Calculated properties

one Ar atom on free-standing graphene with a four-atom hole (one C and its three neighbours)
functional: r2SCAN+rVV10
remark: r2SCAN+rVV10 missed its lab check on the few such cases measured; assumes that the spin changes freely
barrier to pass through the sheet from its physisorption well: 4.91 eV